r2SCAN+rVV10 gives wurtzite-type ZnO with cobalt substituted on 16.7% of the cation sites (relaxed lattice parameters and positions (zero stress), one Zn40Co8O48 SQS, no configurational averaging) (remark: the same calculation in HSE06 missed its lab check; a structure has almost no gap, so the k-mesh may be too coarse) a calculated bandgap energy (counting any defect levels) of 0.02 eV.
LAK on r2SCAN geometries predicts that a Zn atom (bonded to 4 O; 3.04 Å from the defect) at an O vacancy holding one H (charge -1; as H on metal; the missing O was bonded to 2 In and 2 Zn; nearest metals Zn at 2.1 Å, In at 2.2 Å, In at 2.3 Å, Zn at 2.8 Å and Zn at 3.0 Å) in amorphous ternary oxide containing indium and zinc in a mole ratio of 1 to 3 (remark: such values missed their lab check; a learned potential made the glass; it may ionize in a larger cell; metals trap two of the electrons, and in HSE06 such forms are almost never as stable as charge +1) has a ⁶⁷Zn C_Q of 22.8 MHz.
G0W0@ωB97X-D3(BJ)//ωB97X-D3(BJ) predicts that gaseous Mn(O2CH) (name: (formato)manganese) (remark: not checked against measurements) has a binding energy of occupied level 1 counted down from the HOMO, degenerate levels counted once of 7.6 eV, a binding energy of occupied level 2 counted down from the HOMO, degenerate levels counted once of 10.9 eV, a binding energy of occupied level 3 counted down from the HOMO, degenerate levels counted once of 11.5 eV, a binding energy of occupied level 4 counted down from the HOMO, degenerate levels counted once of 12.2 eV, a binding energy of occupied level 5 counted down from the HOMO, degenerate levels counted once of 12.3 eV and a binding energy of occupied level 6 counted down from the HOMO, degenerate levels counted once of 13.6 eV.
HSE06 gives Ga-site vanadium in zincblende gallium phosphide (F-43m, no. 216) (net magnetization 2 μB (q = 0), 3 μB (q = -1)) (remark: such energies were too low in their lab check) an Eem for electron capture at q = 0 (vertical, if radiative) of 0.47 eV, an E_opt (vertical), electron photoionization to the conduction band from charge -1 of 0.85 eV, a photon energy of vertical emission on hole capture at charge -1, if radiative of 1.41 eV and a vertical photoionization energy for hole emission from charge state 0 of 1.79 eV.
binary-encounter-Bethe (BEB) theory on G0W0 levels//ωB97X-D3(BJ) predicts that gaseous AlHFCl (name: chlorofluorohydridoaluminium) (remark: not checked against measurements) has a Maxwellian electron-impact ionization rate coefficient at Te = 2 eV of 8e-17 m³/s, a Maxwellian electron-impact ionization rate coefficient at Te = 3 eV of 9.3e-16 m³/s, a Maxwellian electron-impact ionization rate coefficient at Te = 5 eV of 7.7e-15 m³/s and a Maxwellian electron-impact ionization rate coefficient at Te = 10 eV of 4.6e-14 m³/s.
RPBE//r2SCAN+rVV10 gives the removal of one surface atom as Ag(g) on bare Ag(111) following fluorine adsorption, 10.4 × 10¹⁴ cm⁻² F added (0.86 nm² supercell) (remark: not checked against measurements; a rebuilt layer, which a real surface needn't reach; an upper bound) a ΔE_rem (minimum over sites found, any ligands supplied by the surface) of 1.97 eV.
optB88-vdW//rev-vdW-DF2 predicts that HCOOH adsorbed on a Ru(10-15) slab already carrying 2.4 Me-amd per nm² (1.69 nm² cell, Me-amd: N,N'-dimethylacetamidinate) (remark: the same calculation in rev-vdW-DF2 missed its lab check on clean surfaces; an adsorbed state may be short-lived; the clean surface's cell may differ in width) has an E_ads − E_ads(clean surface), positive if weaker of 0.45 eV.
PBE0-D3(BJ)/SMD//B3LYP-D4 with no outer waters and a literature proton hydration energy predicts that the aqueous equilibrium [Cd(C6H5O7)(H2O)5]⁻ ⇌ [Cd(C6H5O7)(OH)(H2O)]²⁻ + 3 H2O + H⁺ (ligand, in any protonation state: citrate) (remark: the same calculation in ωB97M-V/SMD missed its lab check; the method's mean absolute error on like measurements is 4.1 log units) has an ionisation constant pKa at 25 °C of 10.6.
HSE06 predicts that Ca on Zr's site next to Ti on Zr's site in monoclinic ZrO2 (P21/c) (charge -1, spin 1/2, about C1 symmetry, nucleus: O with 3 Zr at 2.06 to 2.15 Å, 2.74 Å from the atom with the most spin) (remark: this charge is never the stable one) has a smallest-magnitude principal value of the ¹⁷O hyperfine tensor of -0.47 MHz, a ¹⁷O principal hyperfine coupling constant (middle by magnitude) of -0.60 MHz, an oxygen-17 hyperfine interaction tensor eigenvalue farthest from zero of -11.1 MHz and a core-polarisation term of the isotropic ¹⁷O HFCC of 2.75 MHz.
LAK on r2SCAN geometries gives a Ga atom (neighbours O at 1.79, 1.88 and 1.88 Å; H at 1.62 Å; nearest metal Ga at 3.09 Å; 1.62 Å from the defect) at an O vacancy holding one H (charge +1; as H on metal; the missing O was bonded to 3 Ga; nearest metals Ga at 1.9 Å, Ga at 2.0 Å, Ga at 2.4 Å, Ga at 2.8 Å and Ga at 3.6 Å) in amorphous-phase Ga2O3 (remark: such values missed their lab check; a learned potential made the glass; the sign means little, as η is near 1) a ⁷¹Ga quadrupolar coupling constant C_Q of 17.4 MHz and a quadrupole asymmetry parameter η of 0.88.
r2SCAN gives an O atom (bonded to 2 Ga and 1 Zn; 2.94 Å from the defect) at an O vacancy holding one H (charge -1; as H on metal; the missing O was bonded to 3 In and 1 Ga; nearest metals Ga at 2.0 Å, In at 2.3 Å, In at 2.3 Å, In at 2.4 Å and Ga at 2.8 Å) in amorphous 2:3:1 indium-gallium-zinc oxide (remark: such values missed their lab check; a learned potential made the glass; it may ionize in a larger cell; metals trap two of the electrons, and in HSE06 such forms are almost never as stable as charge +1; includes a lasting rearrangement of the glass) a C_Q(¹⁷O) of 5.78 MHz and a quadrupole asymmetry parameter η of 0.48.
HSE06-D3(BJ)//r2SCAN+rVV10 predicts that the reaction Hf(CNCH3)2* + 4 Cl* → Hf vacancy + HfCl4(CNCH3)2(g) at a top Hf atom (originally bonded to 4 O and 3 Cl) on Cl-terminated (-111) surface of monoclinic HfO2 with 9.2 Cl atoms per nm² (1.31 nm² supercell) (remark: not checked against measurements; a state may be metastable; includes the strain of a crowded layer; may include a rearrangement of the surface) has an energy to desorb the etch product of 2.53 eV.
r2SCAN+rVV10 gives the reaction H* + H* → H2(g) (recombinative desorption) at two bonded surface atoms (C-H and C-H) on diamond(110):H (1.07 nm² supercell) (remark: this method missed its lab check on barriers; a spin crossing wasn't calculated; its electronic state is in doubt; the saddle may be that of another motion) an activation energy of 4.09 eV and a reverse activation barrier measured from the adsorbed final state of 0.73 eV.
optB86b-vdW on r2SCAN geometries gives Co-site Y in CoSi2 (cobalt disilicide) (Fm-3m, no. 225) (element-rich limits at μi = μi(pure element) or where a vacancy formation energy reaches zero, other compounds neglected) (remark: not checked against measurements) a heat of solution of bulk yttrium at the Co-rich limit of 3.83 eV and a heat of solution of bulk yttrium at the Si-rich limit of 2.49 eV.
RPBE predicts that boundary diffusion of Zn along the Σ5 (001) TGB in face-centered cubic Cu (remark: the same calculation in r2SCAN missed its lab check) has an energy of the segregated solute minus that at its most stable site in bulk Cu of -0.11 eV.
r2SCAN + Kubo-Greenwood on PBEsol geometries predicts that randomly placed Ta atoms on Rh sites in Rh (Fm-3m) (5.8 per 100 lattice sites, atoms at rest, averaged over directions) has a residual electrical resistivity of 15.9 μΩ cm and a ratio of residual resistivity ρ0 to defect content of 2.8 μΩ cm per % of sites.
HSE06 gives a defect pair of Al-site Mg and the Al vacancy in alpha-alumina (lowest formation energy configuration for each q) (remark: the pair may not be bound; not checked against measurements) a trace of the relaxation volume tensor for q = -3, EF at the VBM of 11.4 Å³ and a relaxation volume at charge -3, Fermi level at the bottom of the conduction band of -13.2 Å³.
rev-vdW-DF2 predicts that the band of the symmetric C-H stretch of CH3 bonded to C (one mode per cell) at the reacting site before the step O-H* + O-ZnEt* → (O)2Zn* + C2H6 (earlier: ZnEt2 binds at O-H and loses Et as C2H6) on a-InGaZnO4 with 6.9 surface OH sites per nm² (1.2 nm² surface cell) (remark: one small patch, and a learned potential made the glass) has a mean bond distance of the stretching bonds of 1.104 Å.
r2SCAN predicts that the V_B–C complex in TaB2 (tantalum diboride) (P6/mmm, no. 191) (remark: not checked against measurements; the real crystal is probably full of vacancies, unlike this ideal one) has a log₁₀(N_vac/N_host) for a trapped C fraction of 0.5 at T = 100 °C of -30.7, a log₁₀(N_vac/N_host) for a trapped C fraction of 0.5 at T = 400 °C of -17.1 and a log₁₀(N_vac/N_host) for a trapped C fraction of 0.5 at T = 800 °C of -10.8.
LDA predicts that Be/Sn co-substituted AlN in the layered hexagonal phase, kept flat, with cation-site fractions of 4.17% and 4.17%, respectively (relaxed lattice parameters and positions (zero stress), one Al44Be2Sn2N48 SQS, no configurational averaging) (remark: not checked against measurements) has a total energy difference with respect to the wurtzite phase of 212.6 meV per formula unit.
HSE06 on r2SCAN geometries predicts that F-43m AlSb with [S_Sb] = 1.1×10²¹ cm⁻³ (6.25% of Sb sites) (non-SOC calculation, ordered array of charge-neutral dopants, undoped r2SCAN+rVV10 cell parameters) (remark: not checked against measurements; its carriers are neither clearly free nor bound) has a L-valley energy relative to the conduction band minimum in the undoped host of 0.191 eV and a Γ-valley energy relative to the conduction band minimum in the undoped host of 0.524 eV.
r2SCAN+rVV10 predicts that Hf(NMe2)4 adsorbed on bare 4H-SiC(11-20) (molecular adsorbate, areal density 0.93 nm⁻²) (remark: partly dissociated, with a bond stretched by over 18%) has a q_ads (Bader, net) of -0.40 e and a shift in the local vacuum level above the surface upon adsorption of -2.45 eV.
r2SCAN + transition-state theory with a kT/h prefactor predicts that an O vacancy near the interface of SiO2 with the polar basal-plane faces of 4H-SiC, model 3 (1.9 Å into the amorphous SiO2 from interface 1, the Si face, (0001), of 4H-SiC against SiO2, total charge 0, reaction: Si-Si + H2 → Si-H + H-Si) (remark: one path at one site in one model; not checked against measurements) has a log10(k_rev/s⁻¹) with zero-point energy correction at 125 °C of -18.5 and a log10(k_rev/s⁻¹) with zero-point energy correction at 400 °C of -5.4.
ωB97X-D3(BJ) gives the reactant complex of the gas-phase protolysis Ti(N(CH3)2)4 + H2O2 → Ti(N(CH3)2)3(OOH) + HN(CH3)2 (spin singlet) a ΔS with respect to the free reactants at 298 K and 1 bar of -164.0 J/(mol K) and a sum of Hirshfeld charges on the atoms of the first reactant of 0.12 e.
rev-vdW-DF2 gives the band of the bend of CH bonded to two C and Co (the 2nd highest in wavenumber of 6 such; one mode per cell) at the reacting site after the step CoCp(CO)2 → Co(C5H5)(CO)* + CO* on clean Ir(111) (1.0 nm² surface cell) (remark: such values missed their lab check in r2SCAN+rVV10; the product may have lower forms) a harmonic vibrational frequency of 1237 cm-1.
HSE06 gives substitutional nitrogen (N_O) near the interface in an amorphous HfO2-on-In3GaZn2O8 stack, both layers amorphous (0.5 Å deep in the a-HfO2 layer measured from interface 1, bonded to 2 Hf, 1 In and 1 Zn) (remark: one site in one model; includes a wider rearrangement of the stack; not converged with the cell's size; this method missed its lab check) a vertical CTL (+5 → +4) referenced to the VBM of a-In3GaZn2O8 of 2.57 eV, a lattice relaxation energy following the vertical +5 → +4 transition of 1.43 eV, a vertical CTL (+4 → +5) referenced to the VBM of a-In3GaZn2O8 of -0.16 eV, a lattice relaxation energy following the vertical +4 → +5 transition of 1.30 eV and a configuration-coordinate difference ΔQ between the +5 and +4 charge states of 3.8 amu^½ Å.
LDA gives phosphorus-doped, titanium-deficient rutile TiO2 (4 P_Ti and 1 Ti vacancy per 12-formula-unit supercell) (lowest-energy configuration found, relaxed to zero stress, space group C2, ideal rutile axes with a ≤ b, single domain at 0 K and constant strain) (remark: the same calculation in r2SCAN+rVV10 missed its lab check; the rutile cell is partly reconstructed; undoped rutile TiO2 comes out much too soft) an avg. static dielectric constant κ of 20.1, a total (electronic + ionic) dielectric constant along a of 19.5, a static permittivity in the b direction of 20.8 and a static k value in the c direction of 20.0.
r2SCAN predicts that Ti-site Ni in anatase titanium dioxide (net magnetization 2 μB (q = +2), 1 μB (q = +1)) (remark: the same atoms are lower as another defect; one charge would lose its carrier to a band; the host itself traps this carrier about as well; this method missed its lab check) has a charge-state transition level (2+/+) referenced to the VBM of -0.02 eV and a charge-state transition level (2+/+) under the CBM of 2.55 eV.
r2SCAN ΔSCF predicts that an O atom (of a hydroxyl; neighbours Ga at 1.91 Å (which has 5 O), Ga at 1.96 Å (5 O); H at 0.986 Å; 0.99 Å from the defect) at interstitial H (charge -1; as a hydroxyl; nearest metals Ga at 2.4 Å, Ga at 2.5 Å, Ga at 2.5 Å, Ga at 2.7 Å and Ga at 2.8 Å) in amorphous ternary oxide containing indium and gallium in a mole ratio of 1 to 5 (remark: a learned potential made the glass; metals trap two of the electrons, and in HSE06 such forms are almost never as stable as charge +1; without the cell's charged background, about 0.2 eV higher per unit of positive charge) has an oxygen 1s core-level binding energy minus its mean value in the film without defects of 1.26 eV.
r2SCAN+rVV10//rev-vdW-DF2 gives Me-amd elimination, SiHN(C(CH3)(NCH3))(CH3)* → Me-amd* + SiH*, on Ni/Si-terminated NiSi(010) (b < a < c axis convention) (Me-amd: N,N'-dimethylacetamidinate) (remark: not checked against measurements) a reaction energy for separately adsorbed reactants and products of -0.59 eV.
ωB97X-D3(BJ) predicts that the transition state of the gas-phase protolysis MoH2(EtCp)2 + N2H4 → MoH(NH2NH)(EtCp)2 + H2 (along the singlet reaction coordinate) has a r(Mo–H) for the bond being broken of 2.44 Å, a Mayer bond order of the scissile molybdenum–hydrogen bond of 0.70, a r(H–N) for the bond being broken of 1.05 Å, a Mayer bond order of the scissile hydrogen–nitrogen bond of 0.83, a r_Mo–N (forming bond) of 2.21 Å and a Mayer bond order (MBO) of the Mo–N bond being formed of 0.51.
ωB97M-V/C-PCM//B3LYP-D4 predicts that the aqueous cleavage of the In-As bond of In(OH)2(H2O)-AsH2 (a cluster model of InAs) by OH⁻ (2 further explicit waters, etchant at 1 mol/L, hydrolysis) (remark: this method missed its lab check; the metal has fewer neighbors than in many solids, so may react far more easily than its film; the metal may hold too few waters; ωB97M-V's barriers on metals are below measured ones) has a Δ‡G at 25 °C (greatest increase from the reactants or any preceding local minimum) of 110.0 kJ/mol and a log₁₀(k_TST/s⁻¹) per bond (25 °C, [etchant] = 1 M) of -6.5.